First-principles data

zinc blende AlN doped with 33.3% Dy on the cation sites, no applied stress, one SQS realization with cell contents Al32Dy16N48 by GGA-PBEsol (remark: the same calculation in HSE06 missed its lab check; 4f levels left out) => calculated band gap (counting any defect levels) 2.53 eV
P42/nmc tetragonal HfO2 containing 6.25% lutetium and 6.25% niobium on the metal sites, no applied stress, one SQS realization with cell contents Hf28Lu2Nb2O64 by HSE (remark: not checked against measurements; the tetragonal cell is distorted, and is tetragonal only on average) => calculated band gap (counting any defect levels) 5.05 eV
Y- and Nb-codoped o-HfO2 (Pca2₁), Y at 12.5% and Nb at 12.5% of the cation sublattice, zero stress, one Hf24Y4Nb4O64 SQS supercell, coherent switching path through the t-phase by HSE06 on r2SCAN+rVV10 geometries => calculated band gap (at the transition state) 4.71 eV
rutile phase of TiO2, (100) film at -2% biaxial strain, space group Pnnm by DD-PBE0 on r2SCAN+rVV10 geometries (remark: not checked against measurements) => calculated band gap 3.15 eV
rutile phase of TiO2, (100) film clamped to the lattice of RhO2, space group Pnn2 by HSE06 on r2SCAN+rVV10 geometries (remark: not checked against measurements) => calculated band gap 3.55 eV
Sc-substituted AlN in the layered hexagonal phase, kept flat, with Sc at 25% cation-site occupancy, on a wurtzite-phase (0001) template at +3% epitaxial strain, single quasirandom Al36Sc12N48 supercell by DFT-LDA (remark: the same calculation in HSE06 missed its lab check) => calculated band gap (counting any defect levels) 1.62 eV
wz-Al0.83Sc0.17N with a cation-site Gd concentration of 8.33%, σ = 0, Al36Sc8Gd4N48 SQS (one configuration), homogeneous P reversal, wurtzite → h-BN-like → inverted wurtzite by HSE06 on r2SCAN+rVV10 geometries (remark: 4f levels left out) => calculated band gap (at the transition state) 2.81 eV
wz-GaN with a cation-site B concentration of 4.17%, (0001) film, in-plane biaxial strain -2%, a single quasi-random Ga46B2N48 configuration, best (lowest) unconstrained path found for reversing P in 48 f.u. by HSE06 on r2SCAN+rVV10 geometries => calculated band gap (at the transition state) 3.49 eV
polar orthorhombic HfO2 doped with 25% Zr (cation-site basis), dopant-ordered by filling adjacent cation planes perpendicular to the Pca2_1 c axis in turn, Hf24Zr8O64 cell at its equilibrium lattice parameters by HSE => calculated band gap (counting any defect levels) 5.76 eV
Y-substituted polar orthorhombic ZrO2 with Y on 6.25% of cation sites and 1.56% of the O sites vacant to compensate it, (111) layer under equibiaxial strain of -1%, one Zr30Y2O63 special quasi-random cell, domain-wall-free switching through Pbcm with oxygen displaced across the cation layers by HSE06 on r2SCAN+rVV10 geometries => calculated band gap (at the transition state) 4.68 eV
oxygen-deficient m-Hf0.75Zr0.25O2, S.G. P21/c, 3.12% of the oxygen sublattice vacant without charge compensation, no applied stress, one SQS realization with cell contents Hf24Zr8O62 by GGA-PBEsol (remark: not checked against measurements) => calculated band gap (counting any defect levels) 0.92 eV
wurtzite AlN co-doped with Zn (8.33% of cation sites) and Si (8.33% of cation sites), (0001) film, εxx = εyy = +3%, single SQS cell (Al40Zn4Si4N48) by HSE06 on r2SCAN+rVV10 geometries (remark: this method missed its lab check) => calculated band gap (counting any defect levels) 4.21 eV